Simulation summary

formula	space group	method	result
CuInSi2As4	I-4	r2SCAN+rVV10	D_calc 5.04 g/cc; decomposition energy (negative if stable) -6 meV/atom; E_coh 3.76 eV per atom
PdTl2	I4/mcm	DFT (PBEsol)	D_calc 13.16 g/cc; D(E_F) 0.40 per eV per atom
RbCrF4	P4/mmm	r2SCAN meta-GGA	D_calc 3.79 g/cc; E_coh 4.42 eV per atom
Ge2TeSe	P2_1/m	r2SCAN+rVV10	D_calc 5.56 g/cc; decomposition energy (negative if stable) 13 meV/atom; E_coh 3.47 eV per atom; D(E_F) 0.04 per eV per atom